Computed values

* AgBiHgI₆ in P312: HSE06 with spin-orbit coupling HSE06 spin-splitting energy ΔE at the CBM 442 meV, HSE06+SOC band gap 0.42 eV, HSE06 spin-splitting energy ΔE at the VBM 106 meV, HSE06+SOC band gap indirectness (E_dir − E_g) 0.30 eV, ΔE_valley (VBM, HSE06) 106 meV
* CsBiF₄ in Pnma: HSE06 with spin-orbit coupling HSE06 spin-splitting energy ΔE at the CBM 0.000 meV, HSE06+SOC band gap 5.43 eV, HSE06 spin-splitting energy ΔE at the VBM 0.000 meV, Rashba parameter at the conduction band minimum (HSE06) 0.00 eV Å, Rashba spin-orbit coupling parameter at the top of the valence band in HSE06 0.00 eV Å, HSE06+SOC band gap indirectness (E_dir − E_g) 0.14 eV
* WSeBr4 in Cm: HSE06 with spin-orbit coupling HSE06 spin-splitting energy ΔE at the CBM 21 meV, HSE06+SOC band gap 1.20 eV, HSE06 spin-splitting energy ΔE at the VBM 18 meV, HSE06+SOC band gap indirectness (E_dir − E_g) 0.12 eV, ΔE_valley (VBM, HSE06) 18 meV
* Na₂PtSe₂ in Cmc2₁: HSE06 with spin-orbit coupling HSE06 spin-splitting energy ΔE at the CBM 8 meV, HSE06+SOC band gap 1.83 eV, fraction of the valence-band-edge spin texture along a single axis (HSE06) 62 %, HSE06 spin-splitting energy ΔE at the VBM 5 meV, HSE06 linear spin-splitting constant α_VBM 0.11 eV Å, HSE06+SOC band gap indirectness (E_dir − E_g) 0.50 eV
* AuSbTe in Pc: HSE06 with spin-orbit coupling HSE06 spin-splitting energy ΔE at the CBM 40 meV, HSE06+SOC band gap 0.53 eV, HSE06 spin-splitting energy ΔE at the VBM 188 meV, HSE06+SOC band gap indirectness (E_dir − E_g) 0.29 eV, ΔE_valley (VBM, HSE06) 188 meV
* SrPbSnI6 in R3m: HSE06 with spin-orbit coupling HSE06 spin-splitting energy ΔE at the CBM 0.000 meV, HSE06+SOC band gap 2.28 eV, HSE06 spin-splitting energy ΔE at the VBM 1 meV, Rashba parameter at the conduction band minimum (HSE06) 0.00 eV Å, Rashba spin-orbit coupling parameter at the top of the valence band in HSE06 0.05 eV Å, HSE06+SOC band gap indirectness (E_dir − E_g) 0.00 eV
* ScHICl in Cmc2₁: HSE06 with spin-orbit coupling HSE06 spin-splitting energy ΔE at the CBM 10 meV, HSE06+SOC band gap 3.08 eV, HSE06 spin-splitting energy ΔE at the VBM 2 meV, Rashba spin-orbit coupling parameter at the top of the valence band in HSE06 0.12 eV Å, HSE06+SOC band gap indirectness (E_dir − E_g) 0.16 eV, ΔE_valley (VBM, HSE06) 0.000 meV
* Cs₂PbO₃ in Cmcm: HSE06 with spin-orbit coupling HSE06 spin-splitting energy ΔE at the CBM 0.000 meV, HSE06+SOC band gap 2.93 eV, HSE06 spin-splitting energy ΔE at the VBM 0.000 meV, Rashba parameter at the conduction band minimum (HSE06) 0.00 eV Å, Rashba spin-orbit coupling parameter at the top of the valence band in HSE06 0.00 eV Å, HSE06+SOC band gap indirectness (E_dir − E_g) 0.01 eV
* CdIn2Se4 in P-42m: HSE06 with spin-orbit coupling HSE06 spin-splitting energy ΔE at the CBM 0.000 meV, HSE06+SOC band gap 1.78 eV, HSE06 spin-splitting energy ΔE at the VBM 0.000 meV, spin-orbit split-off energy Δ_SO (HSE06) 0.415 eV, Rashba parameter at the conduction band minimum (HSE06) 0.03 eV Å, Rashba spin-orbit coupling parameter at the top of the valence band in HSE06 0.05 eV Å [measured: band gap = 1.61 eV (pseudocubic, 300 K, indirect, optical)]
* Pb₂CdTeO₆ in R3̄: HSE06 with spin-orbit coupling HSE06 spin-splitting energy ΔE at the CBM 0.000 meV, HSE06+SOC band gap 3.39 eV, HSE06 spin-splitting energy ΔE at the VBM 0.000 meV, Rashba parameter at the conduction band minimum (HSE06) 0.00 eV Å, Rashba spin-orbit coupling parameter at the top of the valence band in HSE06 0.00 eV Å, HSE06+SOC band gap indirectness (E_dir − E_g) 0.79 eV
* dilithium telluride in P4̄3m: HSE06 with spin-orbit coupling HSE06 spin-splitting energy ΔE at the CBM 0.000 meV, conduction-band split-off energy (HSE06) 0.011 eV, HSE06+SOC band gap 2.66 eV, HSE06 spin-splitting energy ΔE at the VBM 0.000 meV, spin-orbit split-off energy Δ_SO (HSE06) 0.899 eV, HSE06+SOC band gap indirectness (E_dir − E_g) 0.00 eV
* Tl₂SnGeI₆ in R3: HSE06 with spin-orbit coupling HSE06 spin-splitting energy ΔE at the CBM 20 meV, Rashba parameter at the conduction band minimum (HSE06) 0.69 eV Å, fraction of the CBM spin texture along a single axis (HSE06) 50 %, overall proportion of CBM spin polarization along one axis from HSE06 50 %, ΔE_valley (VBM, HSE06) 0.000 meV, HSE06+SOC band gap indirectness (E_dir − E_g) 0.00 eV
* Ba₄SbTe₂F₇ in R3m: HSE06 with spin-orbit coupling HSE06 spin-splitting energy ΔE at the CBM 36 meV, HSE06+SOC band gap 1.15 eV, HSE06 spin-splitting energy ΔE at the VBM 133 meV, Rashba parameter at the conduction band minimum (HSE06) 0.90 eV Å, HSE06+SOC band gap indirectness (E_dir − E_g) 0.47 eV, ΔE_valley (VBM, HSE06) 133 meV
* LiSrTa₂O₆(OH) in Ama2: HSE06 with spin-orbit coupling HSE06 spin-splitting energy ΔE at the CBM 0.000 meV, HSE06+SOC band gap 3.86 eV, HSE06 spin-splitting energy ΔE at the VBM 0.000 meV, Rashba parameter at the conduction band minimum (HSE06) 0.02 eV Å, HSE06 linear spin-splitting constant α_VBM 0.01 eV Å, HSE06+SOC band gap indirectness (E_dir − E_g) 0.00 eV